First-principles data

When NbCuAu3As3 (C2/m) is calculated with r2SCAN+rVV10, the volume is 17.4 Å³/atom.
When a (211)-oriented PrCd3 surface (Fm-3m) is calculated with DFT (r2SCAN), the surface energy is 0.89 J/m2.
We ran r2SCAN+U on ZrV2O5 (C2/c) and found that its formation energy is -2.95 eV/atom.
When LiCo2O4 (C2/c) (j: 0.3, double counting: following, bands: pbesol, kelvin: 600) is calculated with PBEsol+DMFT at 600 K with J = 0.3 eV, the magnetic ions' share of the states at the poorer edge of the gap by DMFT, taken as 0 if there is no gap or a wide band sets it is 43 %.
When MgSn2Sb2 (P63/mmc) is calculated with r2SCAN+rVV10, the volume is 28.4 Å³/atom.
We ran hybrid DFT (HSE06) on SrBC2 (C2/m) and found that its calculated band gap is 1.40 eV.
When Ag3RuCl6 (P-1) is calculated with r2SCAN+rVV10, the volume is 21.7 Å³/atom.
We ran r2SCAN+rVV10 on Cu2Mo2Te5 (P21/c) and found that its formation energy is -0.19 eV/atom.
When VAsO5 (P1) is calculated with DD-r2SCANH with spin-orbit coupling, the calculated band gap is 4.32 eV.
We ran DFT (r2SCAN) on a (21-30)-oriented YFe3Si2 surface (P6/mmm) and found that its surface energy is 2.15 J/m2.
When AgVNO5 (P21/c) is calculated with r2SCAN+U+rVV10, the volume is 13.4 Å³/atom.
We ran DFT (r2SCAN) on Mn2PdAu (I4/mmm) and found that its volume is 15.6 Å³/atom.